DFT results

| Compound | Symmetry | Method | Result |
|---|---|---|---|
| Li<sub>2</sub>Ta<sub>2</sub>O<sub>3</sub>F<sub>6</sub> | P3<sub>1</sub>21 | r2SCAN meta-GGA | computed band-gap energy 4.43 eV |
| PtRhSe4 | C2/m | r²SCAN+rVV10 | average net Bader charge per Pt atom 0.14 e; average net Bader charge per Rh atom 0.31 e; average net Bader charge per Se atom -0.11 e |
| Ni<sub>2</sub>RhPt<sub>8</sub> | P-1 | r2SCAN meta-GGA | electronic DOS at the Fermi energy 1.10 per eV per atom |
| RbHgPuSe<sub>3</sub> | Cmcm | HSE06 hybrid DFT | computed minimum direct band gap 1.70 eV |